Calculated properties

formula; space group; method; volume [Å³ per atom]
trigonal KZnGaAl2P4; P3m1; DFT-PBEsol; 21.2
cubic ordered In0.25Ga0.75N; P-43m; DFT (r2SCAN); 12.4